Formula	Symmetry	Method	Result
TaRb2FrO4	I-42m	HISS	average volume per atom 23.9 Å3/atom
PtErSb	F-43m	HSE	largest single-site spin moment (m_max) 3.018 μ_B